DFT results

Calculations on trigonal PuCdTlBr6 [P-31c, No. 163] with r²SCAN+U yield a mean net atomic charge of Tl from Bader analysis of 0.75 e, a mean net atomic charge of Cd from Bader analysis of 1.11 e, a mean net atomic charge of Pu from Bader analysis of 1.96 e and a mean net atomic charge of Br from Bader analysis of -0.64 e.